DFT results

1. Cu on the Ni sublattice at the Σ5 (310)[001] symmetric tilt GB of NiSi2 with the fluorite structure, one solute per 0.92 nm² of boundary area: r2SCAN meta-GGA (remark: not checked against measurements; the fracture surfaces are metastable; the cut leaves faces that lie above the crystal's plain ones) Rice-Wang strengthening energy per solute atom (positive = strengthening, negative = embrittling), solute in its most stable site on either fracture surface -0.22 eV, W_sep(segregated) − W_sep(clean), solute at the lowest-energy site on either fracture surface -0.04 J m-2, ΔE_seg,surf vs substitutional site in bulk NiSi2, most stable site on either fracture surface, negative if bound -1.68 eV
2. P_Mo at the metastable coincidence interface of tetragonal MoSi2(110) with O-terminated α-quartz SiO2(0001), Γ = 1/1.59 atoms/nm², 9:7 interface supercell, twisted by 19°, SiO2 lattice strained 4.4% and 4%: r2SCAN meta-GGA (remark: this method missed its lab check; an idealized interface, with no sites tried inside the SiO2; the partner has distorted; the clean interface may be only metastable; the host has moments that may be an artifact; the conductor would break within itself first; the fracture surfaces are metastable; the bare oxygen-rich face may have a lower form) Rice-Wang change in cleavage work per impurity atom (negative when embrittling), impurity left on the MoSi2 side of the cleaved interface -0.31 eV, ΔW_sep (solute on the MoSi2 fracture surface) -0.03 J m-2
3. bcc W Σ19 (116)[1-10] symmetric tilt grain boundary containing N, one solute per 0.62 nm² of boundary area: RPBE (remark: only its sign in r2SCAN was checked against measurements) Rice-Wang change in work of separation per solute atom, solute left in its as-cleaved position (negative if embrittling) -0.49 eV
4. Mg at the Ru(0001)/O-terminated α-quartz SiO2(0001) coincidence interface, Γ = 1/0.82 atoms/nm², 13:4 interface supercell, twisted by 13.9°, SiO2 lattice strained -0.9% and -0.9%: DFT (PBEsol) (remark: the same calculation in r2SCAN missed its lab check; an idealized interface, with no sites tried inside the SiO2; a lower, rearranged form isn't counted; the fracture surfaces are metastable; the bare oxygen-rich face may have a lower form) Rice-Wang embrittlement energy per solute atom, signed negative for embrittlers and positive for cohesion enhancers, solute ending up on the Ru fracture surface 1.53 eV
5. Cu substituting for W at the coincidence interface of tetragonal WSi2(110) with Si-terminated 3C-SiC(111), one solute atom per 0.71 nm², matched at 4:9 surface cells, rotated by 0.2°, SiC strained by -1.7% and -2.5%: RPBE (remark: the same calculation in r2SCAN missed its lab check; an idealized interface, with no sites tried inside the SiC) Rice-Wang change in cleavage work per impurity atom (negative when embrittling), impurity left on the WSi2 side of the cleaved interface -1.15 eV
6. Zn at the Σ11 (332)[1-10] symmetric tilt grain boundary in fcc Cu, one solute atom per 1.20 nm²: DFT (PBEsol) (remark: only its sign in r2SCAN was checked against measurements) Rice-Wang change in work of separation per solute atom, solute left in its as-cleaved position (negative if embrittling) -0.12 eV
7. Ge substituting for Cu at the (112)[1-10] symmetric tilt grain boundary in θ-CuAl2, one solute atom per 0.83 nm²: r2SCAN meta-GGA (remark: not checked against measurements; a lower, rearranged form isn't counted; the fracture surfaces are metastable) Rice-Wang strengthening energy per solute atom (positive = strengthening, negative = embrittling), solute in its most stable site on either fracture surface -1.23 eV, W_sep(segregated) − W_sep(clean), solute at the lowest-energy site on either fracture surface -0.24 J m-2, ΔE_seg,surf vs substitutional site in bulk CuAl2, most stable site on either fracture surface, negative if bound -1.27 eV
8. Ta replacing Si at the (114)[1-10] STGB in C11b WSi2, one solute per 0.82 nm² of boundary area: r2SCAN meta-GGA (remark: not checked against measurements; the fracture surfaces are metastable) Rice-Wang change in work of separation per solute atom, solute left in its as-cleaved position (negative if embrittling) 0.26 eV, change in work of separation per unit area (solute left in its as-cleaved position) 0.05 J m-2, solute segregation energy to the free surface of WSi2, substitutional bulk reference, no migration to another surface site after cleavage (negative favours segregation) -1.85 eV